We ran r2SCAN on AgPt2Mg (P4/mmm) and found that its plasma frequency is 6.57 eV, its rms Fermi velocity is 8.21 ×10⁵ m/s, its resistivity times mean free path is 10.0 ×10⁻¹⁶ Ω m², its lowest plasma frequency is 6.11 eV, its highest plasma frequency is 6.79 eV and its resistivity times mean free path along best axis is 9.60 ×10⁻¹⁶ Ω m².
When Sc3NS2 (P-3m1) is calculated with r2SCAN, the plasma frequency is 4.52 eV, the rms Fermi velocity is 5.56 ×10⁵ m/s, the resistivity times mean free path is 14.4 ×10⁻¹⁶ Ω m², the lowest plasma frequency is 4.39 eV, the highest plasma frequency is 4.78 eV and the resistivity times mean free path along best axis is 12.8 ×10⁻¹⁶ Ω m².
We ran r2SCAN on Mo3Nb (P4/mmm) and found that its plasma frequency is 7.46 eV, its rms Fermi velocity is 8.73 ×10⁵ m/s, its resistivity times mean free path is 8.23 ×10⁻¹⁶ Ω m², its lowest plasma frequency is 7.43 eV, its highest plasma frequency is 7.51 eV and its resistivity times mean free path along best axis is 8.23 ×10⁻¹⁶ Ω m².
We ran r2SCAN on Y2Au3Al4Sn (P-4m2) and found that its plasma frequency is 4.83 eV, its rms Fermi velocity is 7.61 ×10⁵ m/s, its resistivity times mean free path is 17.3 ×10⁻¹⁶ Ω m², its lowest plasma frequency is 3.20 eV, its highest plasma frequency is 5.47 eV and its resistivity times mean free path along best axis is 13.9 ×10⁻¹⁶ Ω m².